Compound  System  Functional  Remark  Result
acetic acid attack in water that cleaves the Ge–O bond of a Ge(OH)3-OGe(OH)3 cluster used to model GeO2  extra explicit waters: 3, etchant: 1 M, mechanism: associative  r2SCAN-D4/SMD//B3LYP-D4  this method missed its lab check  G(reactant complex) − G(separated reactants) at 25 °C 2.0 kJ mol⁻¹; ΔG_TS1 relative to the sum of the isolated reactants (Ge–O bond making, T = 25 °C) 31.7 kJ mol⁻¹; Gibbs energy change from the separated reactants to the first intermediate (adduct) at 25 °C 14.1 kJ mol⁻¹; Gibbs energy ΔG of transition state 2 (transfer of hydrogen) relative to the infinitely separated reactants at 25 °C 18.3 kJ mol⁻¹; relative Gibbs energy of the adduct INT2 (25 °C, separated reactants as zero) 21.5 kJ mol⁻¹; Gibbs free energy of TS3 (Ge-O bond cleavage) relative to the separated reactants at 25 °C 35.0 kJ mol⁻¹
the aqueous cleavage of the B-O bond of [B(OH)F2-OSiH3]⁻ (a cluster model of borosilicate glass) by F⁻  3 further explicit waters, etchant at 1 mol/L, dissociative path  PBE0-D3(BJ)/SMD//B3LYP-D4  this method missed its lab check; continuum solvation is poor at so high a charge  G(reactant complex) − G(separated reactants) at 25 °C 39.6 kJ mol⁻¹; free-energy change at 25 °C from the separated reactants to the intermediate with the bond broken and the site left vacant 121.2 kJ mol⁻¹; ΔG of the product complex vs. separated reactants (25 °C) 39.8 kJ mol⁻¹
aqueous cleavage of the Si-O bond of SiH2(OH)-OSiH3 (a cluster model of hydrogen silsesquioxane) by acid hydrolysis with H3O⁺  extra explicit waters: 3, etchant: 1 M, mechanism: associative  LC-ωPBE-D3(BJ)/SMD//B3LYP-D4  this method missed its lab check; probably too high, as the hydronium must stay beside the bond  G(reactant complex) − G(separated reactants) at 25 °C 33.5 kJ mol⁻¹; Gibbs free energy change for forming the intermediate adduct from the separated reactants at 25 °C 79.0 kJ mol⁻¹; ΔG of the product complex vs. separated reactants (25 °C) 55.6 kJ mol⁻¹
reaction of aqueous HF2⁻ with Si(SiH3)3-Cl (a cluster model of Si after halogen etching) that breaks the Si-Cl bond  direct mechanism with no adduct intermediate, 3 additional explicit waters, etchant concentration 1 mol/L  DLPNO-CCSD(T)/CBS//B3LYP-D4 plus ωB97M-V/SMD solvation  this method missed its lab check  G(reactant complex) − G(separated reactants) at 25 °C 24.8 kJ mol⁻¹; ΔG of the product complex vs. separated reactants (25 °C) -20.6 kJ mol⁻¹
the aqueous cleavage of the Hf-O bond of Hf(OH)2F-OHf(OH)3 (a cluster model of HfO2) by water  3 further explicit waters, in pure water, hydrolysis  r2SCAN-D4/SMD//B3LYP-D4  this method missed its lab check; includes the metal's uptake of water; the metal may hold too few waters; forms with a further bridge, which can be much lower, were left out  G(reactant complex) − G(separated reactants) at 25 °C -113.7 kJ mol⁻¹; Gibbs energy of activation Δ‡G from separated reactants (hafnium–oxygen bond cleavage, T = 25 °C) -62.3 kJ mol⁻¹; ΔG of the product complex vs. separated reactants (25 °C) -76.7 kJ mol⁻¹
rupture of the silicon–silicon bond in a Si(OH)3-SiH3 cluster representing silicon by HO2⁻ in aqueous medium without loss of the oxygen–oxygen bond  extra explicit waters: 3, etchant: 1 M, mechanism: associative  LC-ωPBE-D3(BJ)/SMD//B3LYP-D4  this method missed its lab check  G(reactant complex) − G(separated reactants) at 25 °C -15.6 kJ mol⁻¹; ΔG_TS1 relative to the sum of the isolated reactants (Si–O bond making, T = 25 °C) 21.8 kJ mol⁻¹; Gibbs energy change from the separated reactants to the first intermediate (adduct) at 25 °C 9.0 kJ mol⁻¹; free energy of the second transition state (Si–Si bond breaking) with respect to the isolated reactants at 25 °C 46.9 kJ mol⁻¹; Gibbs free energy of the second intermediate (bond cleaved, new group on the central atom) relative to the separated reactants at 25 °C 15.1 kJ mol⁻¹; TS3 free energy referenced to the free reactants (H transfer, 25 °C) 17.6 kJ mol⁻¹
NH3-mediated Si–O bond hydrolysis in Si(OSiH3)2(OH)–OSiH3 (SiO2 cluster model) in water  extra explicit waters: 3, etchant: 1 M, mechanism: associative  ωB97M-V/C-PCM//B3LYP-D4  this method missed its lab check  G(reactant complex) − G(separated reactants) at 25 °C 21.8 kJ mol⁻¹; G(TS1) − G(separated reactants) for Si–O bond formation with H transfer at 25 °C 62.6 kJ mol⁻¹; Gibbs free energy change for forming the intermediate adduct from the separated reactants at 25 °C 38.8 kJ mol⁻¹; relative free energy of TS2 at 25 °C (Si-O cleavage, separated reactants taken as zero) 60.7 kJ mol⁻¹; ΔG of the product complex vs. separated reactants (25 °C) 28.4 kJ mol⁻¹
Hf–O bond cleavage in the hafnium silicate cluster model Hf(OH)3–OSi(OH)3 by HF with H3O⁺ in aqueous solution  explicit solvation by 3 extra waters, 1 molar etchant in preassociated form, bond from metal to entering group formed first  ωB97M-V/SMD//B3LYP-D4  this method missed its lab check; includes the metal's uptake of water; the metal may hold too few waters; forms with a further bridge, which can be much lower, were left out  G(reactant complex) − G(separated reactants) at 25 °C -90.3 kJ mol⁻¹; ΔG_TS1 relative to the sum of the isolated reactants (Hf–F bond making, T = 25 °C) -63.9 kJ mol⁻¹; relative Gibbs energy of intermediate 1 (bond intact, new group other than H2O on the metal center, 25 °C, separated reactants = 0) -136.7 kJ mol⁻¹; Gibbs energy ΔG of transition state 2 (transfer of hydrogen) relative to the infinitely separated reactants at 25 °C -92.2 kJ mol⁻¹; ΔG of the second intermediate vs. separated reactants (bond intact, new ligand other than H2O on the metal, 25 °C) -95.8 kJ mol⁻¹; Gibbs free energy of TS3 (Hf-O bond cleavage) relative to the separated reactants at 25 °C -74.0 kJ mol⁻¹
silicon nitride wet-etch step in which aqueous H3O⁺ breaks the Si-N bond of the model cluster Si(NH2)2F-NH2 by acid hydrolysis  extra explicit waters: 3, etchant: 1 M, mechanism: associative  ωB97M-V/SMD//B3LYP-D4  this method missed its lab check  G(reactant complex) − G(separated reactants) at 25 °C -3.5 kJ mol⁻¹; ΔG_TS1 relative to the sum of the isolated reactants (Si–O bond making, T = 25 °C) 6.5 kJ mol⁻¹; Gibbs energy change from the separated reactants to the first intermediate (adduct) at 25 °C -22.9 kJ mol⁻¹; relative Gibbs energy of the adduct INT2 (25 °C, separated reactants as zero) -22.9 kJ mol⁻¹; Gibbs free energy change for forming the third intermediate (adduct) from the isolated reactants at 25 °C -14.9 kJ mol⁻¹; free energy ΔG of the fourth reaction intermediate referenced to infinitely separated reactants (adduct, 25 °C) -80.7 kJ mol⁻¹
the aqueous cleavage of the Ge-H bond of GeH(SiH3)2-H (a cluster model of SiGe) by OH⁻  3 further explicit waters, etchant at 1 mol/L, direct path with no adduct  DLPNO-CCSD(T)/CBS//B3LYP-D4 plus ωB97M-V/SMD solvation  this method missed its lab check  G(reactant complex) − G(separated reactants) at 25 °C 35.8 kJ mol⁻¹; Gibbs energy of activation Δ‡G from separated reactants (germanium–oxygen bond formation, germanium–hydrogen bond cleavage and hydrogen transfer, T = 25 °C) 139.5 kJ mol⁻¹; ΔG of the product complex vs. separated reactants (25 °C) 23.8 kJ mol⁻¹
aqueous-phase attack of the H2PO4⁻ ion that cleaves the Si–N bond of Si(OH)3-NHSiH3 (a cluster representing silicon nitride)  extra explicit waters: 3, etchant: 1 M, mechanism: associative  PBE0-D3(BJ)/SMD//B3LYP-D4  this method missed its lab check  G(reactant complex) − G(separated reactants) at 25 °C -2.3 kJ mol⁻¹; G(TS1) − G(separated reactants) for Si–O bond formation with H transfer at 25 °C 58.1 kJ mol⁻¹; Gibbs free energy change for forming the intermediate adduct from the separated reactants at 25 °C 0.8 kJ mol⁻¹; relative free energy of TS2 at 25 °C (Si-N cleavage, separated reactants taken as zero) 6.7 kJ mol⁻¹; ΔG of the product complex vs. separated reactants (25 °C) -32.4 kJ mol⁻¹
aqueous cleavage of the Si-O bond of Si(CH=CH2)(OH)2-OSiH3 (a cluster model of a low-k film or a silane's monolayer) by water (helped by H3PO4)  extra explicit waters: 3, etchant: 1 M, mechanism: associative  ωB97M-V/C-PCM//B3LYP-D4  this method missed its lab check  G(reactant complex) − G(separated reactants) at 25 °C 11.1 kJ mol⁻¹; ΔG_TS1 relative to the sum of the isolated reactants (Si–O bond making, T = 25 °C) 75.9 kJ mol⁻¹; Gibbs energy change from the separated reactants to the first intermediate (adduct) at 25 °C 69.0 kJ mol⁻¹; relative Gibbs energy of the adduct INT2 (25 °C, separated reactants as zero) 91.9 kJ mol⁻¹; ΔG‡ for Si-O cleavage with H transfer via TS3 measured from the separated reactants at 25 °C 95.8 kJ mol⁻¹; ΔG of the product complex vs. separated reactants (25 °C) 54.8 kJ mol⁻¹